DFT results

With hybrid DFT (HSE06), we obtain for interstitial O near the interface of amorphous Al2O3 on amorphous InGaZn4O7 (0.6 Å into the amorphous InGaZn4O7 from interface 2, bonded to 1 In + 1 O + 1 Zn at charge 0, bonded to 1 Al + 2 In + 1 Zn at charge -2) (remark: one site in one model; a metastable level; the glass itself may hold the carrier; not converged with the cell's size; this method missed its lab check) a (0/-1) charge transition level above the VBM of amorphous InGaZn4O7 of 1.83 eV, a depth of the (0/-1) defect level below the conduction band edge of amorphous InGaZn4O7 of 0.65 eV, a (0/-1) charge transition level above the VBM of amorphous Al2O3 of 1.95 eV and a depth of the (0/-1) defect level below the conduction band edge of amorphous Al2O3 of 3.49 eV.